Calculated properties

Calculations on Cd8SeS3Te4 (C2) (on the lattice of Hg8SeS3Te4) with PBEsol yield a calculated E_g^dir of 0.561 eV.
With OFR2, we obtain for Ta3Cr5 (Cmmm) (+3% [010] uniaxial strain) a density of states within about 0.2 eV of the Fermi energy of 0.688 states/eV per atom, a strain-induced change in total energy of 7.150 meV atom⁻¹ and a uniaxial stress (tension positive) of 5.767 GPa.
With HSE06, we obtain for LaAlSiO (P63mc) (external pressure of 5 GPa) a m_e* of 0.28 m_e.
Calculations on Hg4SSe2Te (P2/m) with PBEsol yield a calculated bandgap of 0.0 eV.
With r²SCAN, we obtain for Pb3SnSe2Te2 (P4/mmm) a ΔE_f of -0.5 eV per atom.
With PBEsol, we obtain for K2VBr6 (Fm-3m) (non-spin-polarized) a density of states within about 0.4 eV of the Fermi energy of 0.804 states/eV per atom and a relative energy vs. FM start of 213.1 meV per V atom.
With HSE06+D3, we obtain for Sr3Bi2Se6 (R-3m) a calculated E_g^dir of 1.358 eV.
Calculations on CuSnBi (R-3m) with PBEsol yield a calculated bandgap of 0.0 eV.
Calculations on Ba4Zn2N2AsP (Pm) with MACE-MPA-0+D3(BJ) (machine-learned potential) yield a lowest ω_opt(Γ) (< 0 if imaginary) of 49.80 cm-1.
Calculations on C8H10 (Pbca) (-3% (100) biaxial strain) with rVV10 (remark: without LO-TO splitting) yield a highest-frequency Γ mode without LO–TO splitting of 3338 cm-1.
Calculations on Pb5SO8 (P21/c) (+2% (001) biaxial strain) with PBEsol yield a distance from S to its farthest first-shell neighbor of 1.502 Å and a strain perpendicular to the (001) plane of -1.624 %.
Calculations on Ta3Cu5 (P4/mmm) (+2.4% (001) biaxial strain) with HSE06 yield a calculated bandgap of 0.0 eV.